Within HSEsol, trigonal Y₂ScN₃(112̄0) surface in P3̄m1 (10.0 Å thick) is found to have a theoretical minimum direct band gap of 1.672 eV.
TaAu2Cu in P4/mmm was studied in r2SCAN+SOC (remark: doubtful: it includes the strain energy of another functional's geometry), where its formation enthalpy equals -0.1 eV per atom.
Within r2SCAN meta-GGA, a neutral W monovacancy in cubic WMn₂ in Fd3̄m (simulation box of 24 atoms) is found to have a density of states N(E) averaged over approximately E_F ± 0.4 eV of 1.192 states/eV per atom.
Within rVV10, trigonal ordered Hf₀.₅Zr₀.₅S₀.₅Se₁.₅ in P3̄m1 is found to have a theoretical width of the largest electronic gap close to E_F of 0.318 eV and a theoretical E_gap (HOMO-LUMO) of 0.318 eV.